| formula | symmetry | case | theory | remark | result |
|---|---|---|---|---|---|
| supported W_6 cluster on bare β-phase Si₃N₄(0001) | - | lowest form found, unreacted with the surface | rev-vdW-DF2 | the same calculation in r2SCAN+rVV10 missed its lab check; an atom lies within the surface; rests on an intact structure that is metastable against reacting with the surface; the surface is metastable, as it has a lower form | dissociation energy for loss of one atom as an isolated adatom -0.27 eV |
| SiMeCl3 adsorbed on bare α-Al2O3(0001) | - | coverage 0.73 per nm², reacted: split into SiCH3Cl2 (on Al and O) and Cl (on Al), 1 Si-Cl bond opened | ωB97M-V//r2SCAN+rVV10 | not checked against measurements; other products may be lower | reaction energy for chemisorption from the gas, with reaction at the surface (negative = exothermic) -2.50 eV |
| InGaZnO₄ with an amorphous structure | - | Zn atom (neighbours O at 1.96, 1.96, 2.08 and 2.20 Å; H at 1.75 Å; nearest metal Ga at 2.84 Å; 1.75 Å from the defect) at an O vacancy holding two H (charge +1; as two H on metals; the missing O was bonded to 1 Ga and 2 Zn; nearest metals Zn at 1.7 Å, Zn at 2.6 Å, Ga at 3.5 Å, Zn at 3.5 Å and Zn at 3.5 Å) | HSE06 on r2SCAN geometries | a learned potential made the glass; this form is never the stable one in HSE06 | local s spin magnetization inside the PAW sphere 0.010 electrons; spin-up minus spin-down p occupancy of the atom's PAW sphere 0.027 electrons; d-orbital spin population in the atom's PAW sphere 0.031 electrons |
| hydroxylated (1̄11) face of monoclinic-phase HfO₂ with singly coordinated OH at 2.3 nm⁻² and bridging OH at 2.3 nm⁻² | - | gain peak (mostly the O-C stretch of C bonded to Mo and O; the lower in wavenumber of 2 such) in the infrared difference spectrum (after less before, reacting groups only, field normal to the surface, 20 cm-1 line width) of the step Mo(CO)6 → Mo(CO)5* + CO, 1.3 nm² cell | r2SCAN+rVV10 | such values missed their lab check in r2SCAN+rVV10; the product may have lower forms | harmonic vibrational wavenumber ν̃ 1880 cm⁻¹ |
| surface reaction CH₂N(CH)CHC* → CH₂N(C)CHC* + H* on the Ni-terminated δ-Ni₂Si(100) surface (axes b < a < c) | - | - | r2SCAN+rVV10//rev-vdW-DF2 | the same calculation in rev-vdW-DF2 missed its lab check | forward activation barrier from the adsorbed reactant 0.63 eV |
| AlH(CH₃)₂* + RhCl(PF₃)₂* -> AlH(CH₃)₂Cl* + Rh(PF₃)₂* on Al/Rh-terminated RhAl (110) | - | - | r2SCAN+rVV10//rev-vdW-DF2 | the same calculation in rev-vdW-DF2 missed its lab check; a bond is so stretched that an adsorbate may be little more than its pieces; the barrier may be far too high, as the path may not begin at the reactant's lowest pose; only an estimate, as no saddle converged | barrier height from the separately adsorbed reactants 1.55 eV |
| clean (111) surface of copper | - | O atom (bonded to C, and to Cu of the surface; accepting an H bond from O) of intact adsorbed hexafluoroacetylacetone (enol), coverage 1.14 per nm² | r2SCAN ΔSCF on r2SCAN+rVV10 geometries | not checked against measurements | core-level O 1s binding-energy shift (relative to O bonded to C in gaseous Hhfac, after adding the adsorbate-free surface's work function) -3.48 eV; initial-state part of the O 1s shift (relative to O bonded to C in gaseous Hhfac, after adding the adsorbate-free surface's work function) -0.66 eV; final-state (screening) part of the O 1s shift (relative to O bonded to C in gaseous Hhfac, after adding the adsorbate-free surface's work function) -2.82 eV |
| aqueous acid–base equilibrium [PdCl₂(H₂O)₂] ⇌ H⁺ + [PdCl₂(OH)(H₂O)]⁻ | - | - | LC-ωPBE-D3(BJ)/SMD//B3LYP-D4 with no outer waters and a literature proton hydration energy | the same calculation in ωB97M-V/SMD missed its lab check; the method's mean absolute error on like measurements is 4.1 log units | −log₁₀ Ka (T = 25 °C) 7.8 |
| the gas-phase reaction GeFCl3 → GeCl3 + F | - | - | a collision-limit estimate on r2SCAN-D4//PBE0-D3(BJ) | not checked against measurements | maximum possible log10 k∞ at 200 °C, k∞ in s⁻¹ -36.2; maximum possible log10 k∞ at 300 °C, k∞ in s⁻¹ -26.8; maximum possible log10 k∞ at 400 °C, k∞ in s⁻¹ -20.2 |
| Ta₄N₃ | I4/mmm | Cu interstitial defect, an ordered alloy | PBEsol on r2SCAN geometries | not checked against measurements | impurity formation energy of Cu with μ_Cu = E_bulk(Cu) 3.19 eV |
| ligand substitution [Ru(H₂O)₆]³⁺ + C₂H₄NO₂⁻ → [Ru(C₂H₄NO₂)(H₂O)₄]²⁺ + 2 H₂O in water | - | ligand, in any protonation state: glycinate | ωB97M-V/C-PCM//B3LYP-D4 with no outer waters | the same calculation in ωB97M-V/SMD missed its lab check | decadic logarithm of the complexation constant at 25 °C 39.0 |
| wurtzite Al₀.₇₅Sc₀.₂₅N containing 16.7 at.% yttrium relative to total cations | - | (0001) film at +3% biaxial strain, one quasi-random Al28Sc12Y8N48 cell, uniform polarization reversal through the layered hexagonal structure | DFT (LDA) | not checked against measurements | ΔEsw (switching barrier) 60.1 meV per formula unit; energy of the switched state referenced to the as-built state, dopants staying on the same sites 4.1 meV per formula unit |
| clean c-TaN(100) with a distorted structure | - | reacted CF4 (split into CF2 (on Ta) and 2 × F (on Ta)), coverage 0.65 per nm² | r2SCAN on r2SCAN+rVV10 geometries | the thin slab distorts; the surface is metastable, as it has a lower form; other products may be lower | work function (WF) of the surface with the adsorbed species 4.00 eV |
| gaseous NiOCl | - | name: chlorooxonickel | B2GP-PLYP-D3(BJ)//ωB97X-D3(BJ) | not checked against measurements; lacks the spin-orbit correction | AIE (cation rearranges) 9.98 eV |
| the aqueous cleavage of the Si-Ge bond of SiH(SiH3)2-GeH3 (a cluster model of SiGe) by water | - | 3 further explicit waters, in pure water, direct path with no adduct | ωB97M-V/SMD//B3LYP-D4 | this method missed its lab check | relative Gibbs energy of the pre-reactive complex (25 °C, separated reactants as zero) 23.4 kJ/mol; free energy ΔG at 25 °C of the first activated complex, in which Si-O forms as Si-Ge breaks, taking the separated reactants as zero 133.6 kJ/mol; Gibbs energy of the first intermediate relative to the separated reactants (with the bond broken and a new group on the center, 25 °C) 132.5 kJ/mol; G(INT2) − G(separated reactants) at 25 °C (bond broken, new group on the center) 111.7 kJ/mol; relative free energy of TS3 (2 H transfers, 25 °C, isolated reactants = 0) 114.1 kJ/mol; G_rel of the product complex (25 °C, reference: infinitely separated reactants) -18.3 kJ/mol |
| rock-salt magnesium oxide | - | V_Mg-mediated Sn_Mg diffusion, path: the lowest for long-range travel, charge 0 | hybrid DFT (HSE06) | not checked against measurements | lowest eigenvalue of the saddle-point elastic dipole tensor relative to the orientation-averaged ground state (positive for lattice expansion) -5.7 eV; intermediate principal component of the activation elastic dipole, saddle point minus orientation-averaged ground state (positive if it expands the crystal) -5.5 eV; maximum eigenvalue of the elastic dipole difference P_saddle − ⟨Pgs⟩, with ⟨ ⟩ the average over orientations (positive = expansive) 17.3 eV |